Simulation summary

crystal	space group	case	method	remark	result
Mg2 O3 Zn1	I4/mmm	-1.6% biaxial strain parallel to (001)	optB88-vdW	-	hole effective mass mh* harmonically averaged over directions 0.854 m0; strain-induced change in total energy 5.253 meV/atom; average in-plane stress (tensile positive) -5.638 GPa
NaLiGa2Se4	C2221	+1.5% uniaxial strain along [010]	PBEsol	-	hole effective mass mh* harmonically averaged over directions 0.700 m0; strain-induced change in total energy 0.328 meV/atom; uniaxial stress (tension positive) 0.281 GPa
Y₂CdS₄ thiospinel	-	+1% (001) biaxial strain, out-of-plane dimension fixed	LDA	-	hole effective mass mh* harmonically averaged over directions 0.464 m0; strain-induced change in total energy 2.397 meV/atom; average in-plane stress (tensile positive) 1.579 GPa
Cd4 Mg1 Se3 Te2	R3m	-	PBEsol	doubtful: the gap is so narrow that the bands may be inverted	hole effective mass mh* harmonically averaged over directions 0.175 m0
Mg5 O7 Zn2	R-3m	-0.75% [11-20] uniaxial strain	optB88-vdW	-	hole effective mass mh* harmonically averaged over directions 1.412 m0
O4 Si1 Sn1	P2₁	+5.4% [100]/[010] shear strain	RPBE	doubtful	hole effective mass mh* harmonically averaged over directions 5.927 m0
Cs4BiTaCl12	R-3m	+1% biaxial strain in the (0001) plane	WC	-	hole effective mass mh* harmonically averaged over directions 3.612 m0
MgSiO₃ (magnesium metasilicate)	Imm2	-	PBEsol	doubtful	hole effective mass mh* harmonically averaged over directions 1.275 m0